Simulation summary

PBE predicts that epsilon-Mn4N has an E_form of -0.15 eV/atom. Measurements on it find a formation enthalpy of -30.3 kcal/mol (ε, 298.15 K, combustion calorimetry).